Al4P2AsSb (Pmm2), at 1.5 GPa | DFT (PBE) | largest Al–ligand distance in the first coordination shell: 2.622 angstrom | (V − V_0)/V_0: -2.076 %
TiSnLaKO6 (F-43m, cubic) | PW91 | calculated VBM–CBM gap: 3.01 eV
AlGaSb2 (P3m1, trigonal), -1.5% equibiaxial strain in (10-10) | DFT (PBEsol) | calculated smallest valence-to-conduction band gap at the same k-point: 0.337 eV
NiCo2K3F9 (R-3m, rhombohedral) | DFT (r2SCAN) | largest local magnetic moment (spin contribution): 2.730 μ_B
Ga5BN3P3 (Cm, monoclinic) | DFT (PBEsol) | E_f: -0.16 eV per atom
CuAu-ordered GaInP2 (P-4m2, tetragonal), +1.5% equibiaxial strain in (001) | DFT (PBE) | unit cell dimension a: 4.101 angstrom | lattice parameter c: 5.684 angstrom | mass per unit volume: 4.281 g/cm³ | mean nearest-neighbour distance: 2.463 angstrom | minimum first-shell distance around Ga: 2.430 angstrom | largest Ga–ligand distance in the first coordination shell: 2.430 angstrom
YSc3AlN5 (Cm), +1% biaxial strain in the (010) plane, other dimensions held | DFT (PBEsol) (remark: doubtful) | largest N–ligand distance in the first coordination shell: 2.473 angstrom
AlGa2ScN4 (Pm, monoclinic), uniaxial [010] strain of -2% | revPBE (remark: doubtful) | direction-averaged hole mass m_h (harmonic mean): 0.588 mₑ
AlTa3ZrC5 (R3m, rhombohedral) | WC | density of states within about 0.2 eV of the Fermi energy: 0.222 states/eV per atom
AgNi4Er (F-43m, cubic), -0.5% equibiaxial strain in (001) | DFT (PBEsol) | V/N: 13.4 Å3/atom
alabandite (MnS) | WC (remark: not the ground state) | total magnetic moment per atom: 2.21 μ_B/atom
In2O3 (Pbcn, orthorhombic), -1% equibiaxial strain in (100) | DFT (PBE) | effective mass of electrons: 0.13 mₑ [observed: unstrained In2O3 (Ia-3): electron mass 0.3 m_e (density-of-states)]
Mg2SSe (P-4m2), +1% biaxial strain in the (001) plane | hybrid DFT (HSE06) | calculated VBM–CBM gap: 3.84 eV
B1 InN, +1.5% biaxial strain in (001), no Poisson relaxation | DFT (PBEsol) | mean nearest-neighbour distance: 2.325 angstrom | minimum first-shell distance around In: 2.325 angstrom | largest In–ligand distance in the first coordination shell: 2.360 angstrom
Sb2S3, sheet | HSE06@PBE | calculated VBM–CBM gap: 1.78 eV
GeO (Cmc2_1, orthorhombic), P = 4 GPa | rev-vdW-DF2 | direction-averaged hole mass m_h (harmonic mean): 1.200 mₑ